Calculated properties

At the r2SCAN+rVV10 level, the reaction SbH* → Sb* + H* (decomposition of an adsorbed fragment; the group's H moves to a surface Ge atom that is bonded to its site) bridging neighbouring atoms of two dimers in one row (Ge and Ge) on otherwise clean Si(001)-2×1 with a top layer of Ge (2.36 nm² cell) (remark: a state with two lone dangling bonds may have a lower, spin-polarized form) shows a change in the cell's outward dipole (with the products adsorbed, from the surface before the step) of -0.01 e Å.
According to r2SCAN+rVV10, the reaction O-H* + (O)2Zr(C5H5)(NMe2)* → (O)3Zr(C5H5)* + HNMe2 (later ligand exchange; following O-H* + ZrCp(NMe2)3 → O-Zr(C5H5)(NMe2)2* + HNMe2 and then O-H* + O-Zr(C5H5)(NMe2)2* → (O)2Zr(C5H5)(NMe2)* + HNMe2; the grafted Zr is bonded to three O of the surface) on (0001) surface of α-Al2O3, hydroxylated with 15.3 bridging OH per nm² (1.37 nm² cell) (remark: the proton has already passed before the step; the starting fragment isn't quite the equation's) has a change in the cell's outward dipole (after the step, with any gaseous product gone, from the surface before the step) of -0.18 e Å.
According to r2SCAN+rVV10, the reaction Si-H* + SiMe3(NHSiMe3) → Si-NHSiMe3* + SiHMe3 (ligand's swap with surface hydrogen) on H-terminated Si(100)-(2×1) with one H per dimer atom (1.18 nm² cell) has a change in the cell's outward dipole (at the transition state, from the surface before the step) of 0.41 e Å, a Hirshfeld charge of the reacting H atom (at the transition state) of -0.11 e, a Hirshfeld charge of the reacting N atom (at the transition state) of -0.23 e and a change in the cell's outward dipole (after the step, with any gaseous product gone, from the surface before the step) of 0.25 e Å.
According to r2SCAN+rVV10, the etch step CH3Cl(g) → CH3 (on 1 O) + Cl (on 3 Y) (CH3Cl breaking its C-Cl bond) on bare bixbyite Y2O3(111) (1.94 nm² cell) has a change in the cell's outward dipole (with the products adsorbed, from the surface before the step) of -0.05 e Å.
According to r2SCAN+rVV10, the etch step (*NH)(*O)SiF2 + HF(g) → (*O)SiF3···*NH2 (HF adding across the Si-N back bond, with a neighbouring group of the surface as the proton's relay; once the site has reacted with 1 HF) on amorphous Si2N2O with NH2, OH and NH surface densities of 1.7, 3.4 and 3.4 nm⁻², respectively (at the Si that starts bonded to F at 1.58, F at 1.60, O at 1.62 and N at 1.68 Å, 1.18 nm² cell) (remark: its edge-sharing tetrahedra may be unusually reactive; one patch of a glass that a learned potential made; one site of one small amorphous model; the product has a lower form; the surface is metastable, as it has a lower form) has a change in the cell's outward dipole (with the products adsorbed, from the surface before the step) of -0.19 e Å.